Zn2SnO4 (P4122) with Mo on 12.5% of the Sn sites (1.5×10²¹ cm⁻³), periodic array of neutral dopants, at the undoped r2SCAN lattice, no spin-orbit coupling
functional: TASK on r2SCAN geometries
remark: not checked against measurements
calculated average energy above E_V of the second-lowest majority-spin defect band in the gap: 2.78 eV
calculated second-lowest majority-spin in-gap impurity band bottom above the VBM: 2.75 eV
calculated top of the second-lowest in-gap impurity band (majority spin) vs. VBM: 2.80 eV
filling fraction of the second-lowest in-gap impurity band in the majority-spin channel: 0.0 %
Mo site projection of the second-lowest spin-majority in-gap defect band: 76 %
site-projected weight on the neighbors of Mo (second in-gap impurity band from the bottom, majority spin): 17 %

Ge_N-doped cubic BN (F-43m) at 1.56% N-site occupancy (1.3×10^21 cm^-3), periodic array of neutral dopants, at the undoped r2SCAN lattice, site symmetry 3m, no spin-orbit coupling
functional: HSE06 on r2SCAN geometries
remark: not checked against measurements; another form is close in energy, and other methods may prefer it
calculated average energy above E_V of the second-lowest majority-spin defect band in the gap: 1.84 eV
calculated second-lowest majority-spin in-gap impurity band bottom above the VBM: 1.68 eV
calculated top of the second-lowest in-gap impurity band (majority spin) vs. VBM: 2.01 eV
filling fraction of the second-lowest in-gap impurity band in the majority-spin channel: 100 %
Ge site projection of the second-lowest spin-majority in-gap defect band: 33 %
site-projected weight on the neighbors of Ge (second in-gap impurity band from the bottom, majority spin): 27 %

BAs (F-43m) with O replacing 1.56% of the As atoms (5.7×10²⁰ cm⁻³), periodic array of neutral dopants, at the undoped r2SCAN lattice, site symmetry mm2, no spin-orbit coupling
functional: LAK on r2SCAN geometries
remark: not checked against measurements; another form is close in energy, and other methods may prefer it
calculated average energy above E_V of the second-lowest majority-spin defect band in the gap: 0.77 eV
calculated second-lowest majority-spin in-gap impurity band bottom above the VBM: 0.63 eV
calculated top of the second-lowest in-gap impurity band (majority spin) vs. VBM: 0.93 eV
filling fraction of the second-lowest in-gap impurity band in the majority-spin channel: 0.0 %
O site projection of the second-lowest spin-majority in-gap defect band: 4 %
site-projected weight on the neighbors of O (second in-gap impurity band from the bottom, majority spin): 52 %